DFT results

crystal, symmetry, system, functional, remark, result
TlNO2, P3121, +1.2% biaxial strain in the (0001) plane, HSE06, doubtful, m_h* (harmonic average over directions) 1.817 m_e
zinc scandium tin oxide ZnSc2SnO6, No. 146, -, r²SCAN, -, m_h* (harmonic average over directions) 1.929 m_e; median of the energy distribution of optical transitions 8.530 eV
lithium tantalum oxide Li7TaO6, No. 146, shear strain of +4.5% between the [11-20] and [1-100] directions, LMBJ, doubtful, m_h* (harmonic average over directions) 5.491 m_e
C8H6N2S6, No. 14, under 2 GPa, rVV10, doubtful: the gap is so narrow that the bands may be inverted, m_h* (harmonic average over directions) 0.847 m_e
K2ZnCl2Br2, No. 139, using the K2CdCl2Br2 cell parameters, vdW-DF-cx, -, m_h* (harmonic average over directions) 2.056 m_e
RbAlP, C2/m, -1.6% uniaxial strain along [010], r²SCAN, -, m_h* (harmonic average over directions) 0.500 m_e; E(ε) − E(0) 1.543 meV per atom; axial stress under uniaxial loading (tensile positive) -1.193 GPa
Cs2LiScCl6, Fm-3m, -, LDA, doubtful, m_h* (harmonic average over directions) 1.436 m_e
Ba-Bi compound BaBi, No. 187, -, AK13, -, m_h* (harmonic average over directions) 0.873 m_e
rubidium mercury titanium sulfide Rb2Hg3Ti2S8, No. 2, -, PBEsol, -, "m_h* (harmonic average over directions) 2.738 m_e; modulus of rigidity (Hill average) 5.91 GPa; aggregate Young's modulus Y (VRH) 15.94 GPa; Hill-averaged Poisson ratio 0.349; speed of sound (longitudinal, polycrystalline) 2.322 km s⁻¹"
BaSrTl2I6, R3, "+4.5% uniaxial strain along [0001], other dimensions held", r²SCAN, -, m_h* (harmonic average over directions) 1.039 m_e; median of the energy distribution of optical transitions 6.219 eV; E(ε) − E(0) 4.478 meV per atom; axial stress under uniaxial loading (tensile positive) 0.684 GPa
RaSrSTe, Cm, -, PBEsol, -, m_h* (harmonic average over directions) 0.435 m_e; ΔE vs. R3m order 18.99 meV per atom
magnesium zinc sulfide MgZn5S6, No. 21, "ε_[001] = -2%, uniaxial", r²SCAN, -, m_h* (harmonic average over directions) 0.506 m_e; median of the energy distribution of optical transitions 6.921 eV; E(ε) − E(0) 1.466 meV per atom; axial stress under uniaxial loading (tensile positive) -1.087 GPa
tin tetrafluoride (SnF4), No. 15, -, HSE06+D3, doubtful, m_h* (harmonic average over directions) 2.627 m_e
GeCl3F3Si, No. 12, under 2 GPa, r2SCAN+rVV10+SOC, -, m_h* (harmonic average over directions) 1.363 m_e
C13H10N4Te5, No. 5, -1.5% biaxial strain parallel to (010), r2SCAN+D4+SOC, -, m_h* (harmonic average over directions) 1.412 m_e
cadmium zinc telluride Cd5Zn2Te7, No. 160, -, PBEsol, -, m_h* (harmonic average over directions) 0.150 m_e
Al3Ga3S6TeSe2, No. 8, "+3% (001) biaxial strain, out-of-plane dimension fixed", LDA, -, m_h* (harmonic average over directions) 0.811 m_e
C26H26Cl2N2S3, No. 2, -, PBEsol+D3(BJ), doubtful, m_h* (harmonic average over directions) 6.611 m_e
In2Ga2P3As, No. 6, +0.75% biaxial strain parallel to (001), r²SCAN, -, m_h* (harmonic average over directions) 0.168 m_e; E(ε) − E(0) 1.097 meV per atom; ⟨σ_∥⟩ (tension positive) 1.082 GPa
C3H9ClPb, No. 11, -, r2SCAN+rVV10+SOC, -, m_h* (harmonic average over directions) 2.657 m_e
barium aluminum niobate (Ba2AlNbO6), No. 225, "+2% (111) biaxial strain, out-of-plane dimension fixed", r²SCAN, doubtful: the result may have an error that comes from the set-up or the analysis, m_h* (harmonic average over directions) 1.323 m_e
Na3Ba3Sb2Bi, No. 189, -, optB88-vdW, -, m_h* (harmonic average over directions) 0.218 m_e
Cu3ClI2, No. 44, -, PBEsol+D3(BJ), -, "m_h* (harmonic average over directions) 0.551 m_e; modulus of rigidity (Hill average) 11.73 GPa; aggregate Young's modulus Y (VRH) 32.80 GPa; Hill-averaged Poisson ratio 0.398; speed of sound (longitudinal, polycrystalline) 3.494 km s⁻¹"
magnesium cadmium zinc telluride Mg2CdZnTe4, No. 8, "ε_[001] = -0.5%, uniaxial", GLLB-SC, -, m_h* (harmonic average over directions) 0.425 m_e